First-principles data

Calculations on HF-assisted hydrolysis of the Si–N bond in the silicon nitride cluster model Si(OH)3-N(SiH3)2 in aqueous solution (plus 3 explicit H2O, etchant conc. 1 M, proceeding associatively) with PBE0-D3(BJ)/SMD//B3LYP-D4 (remark: this method missed its lab check; in ωB97M-V/SMD it lies below a neighboring minimum, so is no barrier from that side) yield a G(TS2) − G(separated reactants) for Si–N bond breaking with H transfer at 25 °C of 57.4 kJ mol⁻¹.
Calculations on the aqueous cleavage of the Si-N bond of Si(OH)-NH at a corner of the cage Si4(NH)6, whose other corners bear H (a cluster model of silicon nitride) by acid hydrolysis with H3O⁺ (3 further explicit waters, etchant at 1 mol/L, associative path) with LC-ωPBE-D3(BJ)/SMD//B3LYP-D4 (remark: this method missed its lab check; in ωB97M-V/SMD it lies below a neighboring minimum, so is no barrier from that side) yield a G(TS2) − G(separated reactants) for Si–N bond breaking with H transfer at 25 °C of -15.1 kJ mol⁻¹.
Calculations on HF-induced Si–O bond scission in Si(OSiH3)2(CH3)–OSiH3 (low-k OSG cluster model) in water (plus 3 explicit H2O, etchant conc. 1 M, proceeding associatively) with DLPNO-CCSD(T)/CBS//B3LYP-D4 plus ωB97M-V/SMD solvation (remark: this method missed its lab check; in ωB97M-V/SMD it lies below a neighboring minimum, so is no barrier from that side) yield a G(TS2) − G(separated reactants) for Si–O bond breaking with H transfer at 25 °C of 70.5 kJ mol⁻¹.
Calculations on rupture of the Si–O linkage of Si(OSiH3)3-OH (a molecular model of SiO2) on attack by HF together with H3PO4 in water (1 M pre-complexed etchant, +3 explicit H2O, associative route) with PBE0-D3(BJ)/SMD//B3LYP-D4 (remark: this method missed its lab check; in ωB97M-V/SMD it lies below a neighboring minimum, so is no barrier from that side) yield a relative Gibbs energy of TS2 (hydrogen transfer, 25 °C, separated reactants as zero) of 39.8 kJ mol⁻¹ and a Gibbs free energy of TS3 (2 H transfers) relative to the separated reactants at 25 °C of 36.9 kJ mol⁻¹.
With PBE0-D3(BJ)/SMD//B3LYP-D4, we obtain for the aqueous cleavage of the Sn-O bond of Sn(OH)3-OIn(OH)2(H2O) (a cluster model of an oxide of In, Ga, Zn or Sn, such as IGZO or ITO) by H2O2 (keeping its O-O bond) (3 further explicit waters, etchant at 1 mol/L, a path on which the metal first binds the new group) (remark: this method missed its lab check; in ωB97M-V/SMD it lies below a neighboring minimum, so is no barrier from that side; includes the metal's uptake of water; the metal may hold too few waters; forms with a further bridge, which can be much lower, were left out) a relative Gibbs energy of TS2 (hydrogen transfer, 25 °C, separated reactants as zero) of -81.2 kJ mol⁻¹.
With ωB97M-V/C-PCM//B3LYP-D4, we obtain for the attack of H2SO4(aq) that breaks the Si–N bond of Si(NH2)2F-NHSiH3 (a cluster representing silicon nitride) (1 M pre-complexed etchant, +3 explicit H2O, associative route) (remark: this method missed its lab check; in ωB97M-V/SMD it lies below a neighboring minimum, so is no barrier from that side) a relative Gibbs energy of TS2 (hydrogen transfer, 25 °C, separated reactants as zero) of -30.2 kJ mol⁻¹, a Gibbs free energy of TS3 (H transfer) relative to the separated reactants at 25 °C of -52.2 kJ mol⁻¹ and a Gibbs energy of the hydrogen-transfer transition state TS5 referenced to infinitely separated reactants at 25 °C of -76.0 kJ mol⁻¹.
Calculations on the rupture of the Si–N linkage of Si(NHSiH3)3-NH2, a molecular model of silicon nitride, by HF together with HCl in aqueous medium (1 M pre-complexed etchant, +3 explicit H2O, associative route) with ωB97M-V/SMD//B3LYP-D4 (remark: this method missed its lab check; in ωB97M-V/SMD it lies below a neighboring minimum, so is no barrier from that side) yield a relative Gibbs energy of TS2 (hydrogen transfer, 25 °C, separated reactants as zero) of -60.1 kJ mol⁻¹.
Calculations on the aqueous cleavage of the Si-N bond of Si(NH2)3-NHSiH3 (a cluster model of silicon nitride) by HF with H3PO4 (3 further explicit waters, etchant at 1 mol/L, its parts already together, associative path) with LC-ωPBE-D3(BJ)/SMD//B3LYP-D4 (remark: this method missed its lab check; in ωB97M-V/SMD it lies below a neighboring minimum, so is no barrier from that side) yield a relative Gibbs energy of TS2 (hydrogen transfer, 25 °C, separated reactants as zero) of -81.9 kJ mol⁻¹ and a G(TS4) − G(separated reactants) for H transfer at 25 °C of -110.1 kJ mol⁻¹.
Calculations on the aqueous cleavage of the Si-N bond of Si(OH)3-NHSiH3 (a cluster model of silicon nitride) by water (3 further explicit waters, in pure water, associative path) with r²SCAN-D4/SMD//B3LYP-D4 (remark: this method missed its lab check; in ωB97M-V/SMD it lies below a neighboring minimum, so is no barrier from that side) yield a G_rel(TS2) at 25 °C (Si–N bond rupture, isolated reactants = 0) of 19.3 kJ mol⁻¹.
Calculations on Si–C bond cleavage in the SiC or SiCO cluster model Si(CH2SiH3)2(OH)-CH2SiH3 by HF in aqueous solution (explicit solvation by 3 extra waters, 1 molar etchant, dissociative channel) with r²SCAN-D4/SMD//B3LYP-D4 (remark: this method missed its lab check; no saddle was found, so a constrained structure stands in for it; in ωB97M-V/SMD it lies below a neighboring minimum, so is no barrier from that side) yield a ΔG‡(TS2) with respect to the separated reactants for Si–C scission with H transfer at 25 °C of 124.8 kJ mol⁻¹.
Calculations on the bond-cleaving attack of water, assisted by H3PO4, on the Si–N bond of the SiON cluster model Si(NHSiH3)(OSiH3)(OH)-NHSiH3 in the aqueous phase (plus 3 explicit H2O, etchant conc. 1 M, proceeding associatively) with PBE0-D3(BJ)/SMD//B3LYP-D4 (remark: this method missed its lab check; in ωB97M-V/SMD it lies below a neighboring minimum, so is no barrier from that side) yield a relative Gibbs energy of TS2 (hydrogen transfer, 25 °C, separated reactants as zero) of 30.9 kJ mol⁻¹.
With r²SCAN-D4/SMD//B3LYP-D4, we obtain for the cleavage of the Si–H bond in the SiGe cluster model Si(GeH3)2(OH)-H by aqueous F⁻ (plus 3 explicit H2O, etchant conc. 1 M, proceeding associatively) (remark: this method missed its lab check; no saddle was found, so a constrained structure stands in for it) a G_rel(TS2) at 25 °C (Si–H bond rupture, isolated reactants = 0) of 78.5 kJ mol⁻¹.
Calculations on the aqueous Si(OH)2F-OSi(OH)3 + HF2⁻ reaction (Si–O cleavage, SiO2 cluster model) (plus 3 explicit H2O, etchant conc. 1 M, proceeding associatively) with ωB97M-V/C-PCM//B3LYP-D4 (remark: this method missed its lab check; in ωB97M-V/SMD it lies below a neighboring minimum, so is no barrier from that side) yield a relative Gibbs energy of TS2 (hydrogen transfer, 25 °C, separated reactants as zero) of 18.0 kJ mol⁻¹.
With ωB97M-V/SMD//B3LYP-D4, we obtain for aqueous-phase Si-C bond scission by acidic hydrolysis (H3O⁺) in the Si(OH)3-CH2SiH3 cluster model of SiC or SiCO (explicit solvation by 2 extra waters, 1 molar etchant, dissociative channel) (remark: this method missed its lab check; no saddle was found, so a constrained structure stands in for it; probably too high, as the hydronium must stay beside the bond) a Gibbs energy of the second transition state relative to the separated reactants (Si-C breaks, 25 °C) of 135.9 kJ/mol.
Calculations on the reaction of the SiGe oxide model cluster Si(OH)3-OGe(OH)3 with HF and H3O⁺ in water that breaks the Si–O bond (1 M pre-complexed etchant, +3 explicit H2O, associative route) with PBE0-D3(BJ)/SMD//B3LYP-D4 (remark: this method missed its lab check; in ωB97M-V/SMD it lies below a neighboring minimum, so is no barrier from that side) yield a relative Gibbs energy of TS2 (hydrogen transfer, 25 °C, separated reactants as zero) of 25.4 kJ mol⁻¹.
Calculations on the aqueous reaction Si(NHSiH3)2(NH2)-NH2 + F⁻ (Si–N cleavage, SiN_x cluster model) (plus 3 explicit H2O, etchant conc. 1 M, proceeding associatively) with r²SCAN-D4/SMD//B3LYP-D4 (remark: this method missed its lab check; in ωB97M-V/SMD it lies below a neighboring minimum, so is no barrier from that side) yield a relative Gibbs energy of TS2 (hydrogen transfer, 25 °C, separated reactants as zero) of 26.9 kJ mol⁻¹.